DFT results

[mBEEF] HgMg₃TeSe₃ (R3m): mixing energy relative to Mg₃HgTe₄ and Mg₃HgSe₄ in the P4̄3m structure = 12.72 meV per atom